Simulation summary

r2SCAN meta-GGA run on monoclinic GaAl₂InAs₃Sb (Cm, No. 8) finished: average volume per atom = 25.7 Å³ per atom
DFT (PBE) run on baddeleyite (ZrO₂), (001)-oriented surface, thickness t = 10.4 Å finished: electron affinity = 3.42 eV [measured: ZrO2 (phase not stated): electron affinity 2.4 eV]
PBE+D3(BJ) run on wurtzite CdTe, (112̄0)-oriented surface, thickness t = 7.0 Å (remark: doubtful: it includes the strain energy of another functional's geometry) finished: E_surf = 0.34 J m⁻²
MACE-MPA-0 (machine-learned potential) run on monoclinic HfMg₂GeO₆ (Cm, No. 8) (remark: doubtful: it relaxed to a cell whose proportions differ from the given one's by over 8%) finished: v_t (polycrystal) = 2.791 km s⁻¹, Debye temperature Θ_D from the average sound velocity = 408.6 K
DFT-LDA run on TiS3 (P21/m), sheet, 1 layer finished: ionisation energy = 5.60 eV
HSE06@PBE run on monoclinic W₂ZnMgO₈ (P2, No. 3), Mo_W (site 2 of 2), 1 in every 4 substituted finished: calculated width of the largest electronic gap close to E_F = 4.625 eV, calculated ε(lowest unoccupied) − ε(highest occupied) = 4.625 eV
PET-OMat-S (machine-learned potential) run on cubic Ag₄MgLi₃ (Im3̄m, No. 229) finished: average volume per atom = 16.9 Å³ per atom
r2SCAN meta-GGA run on cubic BN (F4̄3m, No. 216), (110)-oriented surface, thickness t = 3.8 Å (remark: doubtful: it includes the strain energy of another functional's geometry) finished: E_surf = 3.21 J m⁻²